First-principles data

Compound, Case, Method, Remark, Height of B above the clean surface's top atoms [Å], Distance from B to the nearest Ru [Å], Bader charge of B [e]
interstitial B in the Ru(10-10) subsurface, "B: 1.4 at./nm², strongest-binding site ≤ 2.15 Å deep", rev-vdW-DF2, a host atom moved far off its site, -0.57, 1.97, 0.16